At the r2SCAN+rVV10 level, one Ne atom in fluorosilicate glass (SiOF) with 7% F (modelled as Si36F8O68) (at one cell's lowest site, centred 3.03 Å from the nearest atom of the undisturbed glass, closest contact Ne to F 3.03 Å) (remark: not checked against measurements; the glass is a bond-switching model) shows a solution energy E_sol (gas-phase reference, negative = bound) of -0.15 eV and a ZPE correction to E_sol of 0.01 eV.

At the optB86b-vdW on r2SCAN geometries level, interstitial Co in ZrN (Fm-3m) (remark: not checked against measurements) shows a dissolution energy of Co, referenced to bulk Co of 5.80 eV.

According to PBEsol on r2SCAN geometries, interstitial Au in Ta2N (P-31m) (remark: not checked against measurements) has a dissolution energy of Au, referenced to bulk Au of 7.26 eV.

According to DD-PBE0 on r2SCAN geometries, ruthenium interstitial in amorphous Nb2O5 (charge +3, Fermi level at mid-gap, mean over cells' lowest sites) (remark: not checked against measurements; a learned potential made the glass; the glass settled further in some cells) has an insertion energy relative to an isolated Ru atom of -6.46 eV.